DFT results

hydroxylated α-cristobalite SiO2(101) (single silanols, 4.9 OH/nm²), C atom (in C6H14NSi; bonded to 2 H, N and C; one of 2 alike) of the adsorbed product of the step O-H* + SiMe3(NC4H8) → O-SiMe2(NC4H8)* + CH4, coverage 0.61 per nm² by PBEsol ΔSCF on r²SCAN+rVV10 geometries (remark: not checked against measurements; the product may have lower forms) => core-level C 1s binding-energy shift (relative to C bonded to 2 H, N and C in gaseous SiMe3(NC4H8)) 0.05 eV
bare Ir(111), C atom (in C9H15Pt; bonded to H, 2 C and Pt, and to Ir of the surface; one of 2 alike) of the adsorbed product of the step Pt(MeCp)Me3 → C9H15Pt* + H* (Pt(MeCp)Me3 dissociates at a C-H bond of the ring's methyl), coverage 0.98 per nm² by PBEsol ΔSCF on r²SCAN+rVV10 geometries (remark: not checked against measurements; the product may have lower forms) => core-level C 1s binding-energy shift (relative to C bonded to H, 2 C and Pt in gaseous Pt(MeCp)Me3, 1.43, 1.43 and 2.33 Å from its heavy neighbours, after adding the adsorbate-free surface's work function) 0.28 eV
clean (0001) surface of ruthenium, C atom (bonded to 3 H and C; one of 2 alike) of intact adsorbed tricarbonyl(2,3-dimethylbutadiene)ruthenium, coverage 0.99 per nm² by PBEsol ΔSCF on r²SCAN+rVV10 geometries (remark: not checked against measurements; at best metastable, as a reacted form is lower; the hole is probably overscreened in this small cell; a charge-transfer final state, so the main line may lie higher) => core-level C 1s binding-energy shift (relative to C bonded to 3 H and C in gaseous Ru(dmbd)(CO)3, after adding the adsorbate-free surface's work function) -0.79 eV
Al2O3 on 4H-SiC(0001), C atom (bonded to 3 Si at 1.87 to 1.90 Å and 1 Al at 1.99 Å; 3.0 Å from the defect's centre; 0.8 Å into the 4H-SiC from the interface at the C face (000-1) of 4H-SiC) at a C dangling bond (backed by three Si) (charge 0; spin moment 1 μB; 1.1 Å into the 4H-SiC from the interface at the C face (000-1) of 4H-SiC) in a stack by r²SCAN ΔSCF on HSE06 geometries (remark: atoms' shifts narrowly missed their lab check; one small model of the interface; the mean of any spin-split line) => C 1s binding energy shift with respect to the same atom without the defect -0.02 eV
hydroxylated monoclinic HfO2(-111), with 2.3 terminal OH and 2.3 bridging OH per nm², C atom (bonded to H and 2 C) of intact adsorbed hexafluoroacetylacetone (enol), coverage 0.76 per nm² by r²SCAN ΔSCF on r²SCAN+rVV10 geometries (remark: not checked against measurements; at best metastable, as a reacted form is lower; a bond of the surface opens) => C 1s CLS (ref. C bonded to H and 2 C in Hhfac gas) -2.14 eV, initial-state part of the C 1s shift (relative to C bonded to H and 2 C in gaseous Hhfac) -0.66 eV, final-state (screening) part of the C 1s shift (relative to C bonded to H and 2 C in gaseous Hhfac) -1.48 eV
bare α-Al2O3(0001), C atom (bonded to 3 H and O) of intact adsorbed SiMe3(OMe), coverage 0.73 per nm² by HSE06 ΔSCF on r²SCAN+rVV10 geometries (remark: not checked against measurements; at best metastable, as a reacted form is lower) => core-level C 1s binding-energy shift (relative to C bonded to 3 H and O in gaseous SiMe3(OMe)) 0.11 eV
bare (100)-oriented silicon surface with asymmetric dimers in a primitive (2×2) pattern, C atom (in C3H9Si; bonded to 3 H and Si; one of 3 alike) of the adsorbed product of the step SiMe3(NMe2) → SiMe3* + NMe2*, coverage 0.85 per nm² by HSE06 ΔSCF on r²SCAN+rVV10 geometries (remark: not checked against measurements; the product may have lower forms) => C 1s core-level shift (CLS) from the C site with 3 H and one Si as nearest neighbors in an isolated DMATMS molecule -0.48 eV
amorphous Si3N4 with 4.3 NH2 and 4.3 NH per nm², C atom (bonded to 3 H and In; one of 3 alike) of intact adsorbed InMe3, coverage 0.86 per nm² by HSE06 ΔSCF on r²SCAN+rVV10 geometries (remark: not checked against measurements; one small patch, and a learned potential made the glass; the surface is metastable, as it has a lower form; at best metastable, as a reacted form is lower) => C 1s core-level shift (CLS) referenced to C with 3 H and one In as bonded neighbors in the free TMIn molecule -2.02 eV
hydroxyl-covered monoclinic ZrO2(-111) with a bridging OH density of 4.5 × 10¹⁴ cm⁻², C atom (in C3H5O2; bonded to 3 H and C) of reacted EtCOOH (split into C3H5O2 (on Zr) and H (on O)), coverage 0.75 per nm² by HSE06 ΔSCF on r²SCAN+rVV10 geometries (remark: not checked against measurements; other products may be lower) => core-level C 1s binding-energy shift (relative to C bonded to 3 H and C in gaseous EtCOOH) -1.37 eV
clean NiAl(110) surface, C atom (bonded to 2 H, C and S) of intact adsorbed EtSH, coverage 1.08 per nm² by PBEsol ΔSCF on r²SCAN+rVV10 geometries (remark: not checked against measurements) => core-level C 1s binding-energy shift (relative to C bonded to 2 H, C and S in gaseous EtSH, after adding the adsorbate-free surface's work function) -1.43 eV
clean (110) surface of tungsten, C atom (bonded to O and 2 C, and to 2 W of the surface) of intact adsorbed acetylacetone (enol), coverage 0.88 per nm² by r²SCAN ΔSCF on r²SCAN+rVV10 geometries (remark: not checked against measurements) => core-level C 1s binding-energy shift (relative to C bonded to O and 2 C in gaseous Hacac, 1.31, 1.38 and 1.49 Å from its heavy neighbours, after adding the adsorbate-free surface's work function) -1.69 eV, initial-state part of the C 1s shift (relative to C bonded to O and 2 C in gaseous Hacac, 1.31, 1.38 and 1.49 Å from its heavy neighbours, after adding the adsorbate-free surface's work function) 1.37 eV, final-state (screening) part of the C 1s shift (relative to C bonded to O and 2 C in gaseous Hacac, 1.31, 1.38 and 1.49 Å from its heavy neighbours, after adding the adsorbate-free surface's work function) -3.06 eV
Mo(110)-(2×1) with 0.5 ML of O in threefold hollow sites, C atom (bonded to 3 H and C) of intact adsorbed EtCOOH, coverage 0.89 per nm² by RPBE ΔSCF on r²SCAN+rVV10 geometries (remark: not checked against measurements) => ΔEB(C 1s) relative to C bonded to 3 H and C in C2H5COOH(g), after adding the adsorbate-free surface's work function Φ -0.67 eV
bare Pnma-NiSi(010) (shortest cell edge along b), C atom (bonded to 3 H and N) of intact adsorbed HNEtMe, coverage 0.89 per nm² by PBEsol ΔSCF on r²SCAN+rVV10 geometries (remark: not checked against measurements; the thin slab distorts; the surface is metastable, as it has a lower form) => core-level C 1s binding-energy shift (relative to C bonded to 3 H and N in gaseous HNEtMe, after adding the adsorbate-free surface's work function) -0.27 eV
clean (0001) surface of cobalt, C atom (bonded to 3 H and C) of intact adsorbed MeCHO, coverage 1.19 per nm² by r²SCAN ΔSCF on r²SCAN+rVV10 geometries (remark: not checked against measurements) => core-level C 1s binding-energy shift (relative to C bonded to 3 H and C in gaseous MeCHO, after adding the adsorbate-free surface's work function) -1.94 eV, initial-state part of the C 1s shift (relative to C bonded to 3 H and C in gaseous MeCHO, after adding the adsorbate-free surface's work function) 0.66 eV, final-state (screening) part of the C 1s shift (relative to C bonded to 3 H and C in gaseous MeCHO, after adding the adsorbate-free surface's work function) -2.60 eV
4H-SiC in P6_3mc, No. 186, H–N complex (H_i–N_C), 4H polytype, charge 0, on the C site with 4 Si at 1.89 Å, atom: C with 4 Si at 1.89 to 1.90 Å, 3.1 Å from the defect by HSE06 ΔSCF on r²SCAN geometries (remark: such values missed their lab check) => C 1s binding energy shift with respect to the corresponding site in the pristine bulk 0.18 eV, C 1s BE shift referenced to the mean over C sites in the pristine host 0.15 eV
clean TiN(100) surface, C atom (bonded to H, 2 C and Pt) of intact adsorbed Pt(MeCp)Me3, coverage 0.86 per nm² by r²SCAN ΔSCF on r²SCAN+rVV10 geometries (remark: not checked against measurements; partly dissociated, with a bond stretched by over 18%) => core-level C 1s binding-energy shift (relative to C bonded to H, 2 C and Pt in gaseous Pt(MeCp)Me3, 1.41, 1.43 and 2.33 Å from its heavy neighbours, after adding the adsorbate-free surface's work function) -3.11 eV, initial-state part of the C 1s shift (relative to C bonded to H, 2 C and Pt in gaseous Pt(MeCp)Me3, 1.41, 1.43 and 2.33 Å from its heavy neighbours, after adding the adsorbate-free surface's work function) -1.47 eV, final-state (screening) part of the C 1s shift (relative to C bonded to H, 2 C and Pt in gaseous Pt(MeCp)Me3, 1.41, 1.43 and 2.33 Å from its heavy neighbours, after adding the adsorbate-free surface's work function) -1.64 eV
SiO2 on 3C-SiC(001), C atom (bonded to 4 Si at 1.88 to 1.89 Å; 6.1 Å into the 3C-SiC from the interface) in a stack by PBEsol ΔSCF on HSE06 geometries (remark: atoms' shifts narrowly missed their lab check; one small model of the interface) => core-level C 1s binding-energy shift (relative to the mean line inside the 3C-SiC) 0.00 eV, initial-state part of the C 1s shift (relative to the mean line inside the 3C-SiC) 0.00 eV, final-state (screening) part of the C 1s shift (relative to the mean line inside the 3C-SiC) 0.00 eV